Simulation summary

We ran HSE06 on S on N's site next to a vacancy of N in wurtzite GaN [P63mc] (in its lowest form at each charge) (remark: not checked against measurements) and found that its lowest principal value of the elastic dipole (positive if it expands the crystal) (charge 0) is 4.2 eV, its middle principal value of the elastic dipole (positive if it expands the crystal) (charge 0) is 10.7 eV and its highest principal value of the elastic dipole (positive if it expands the crystal) (charge 0) is 26.7 eV.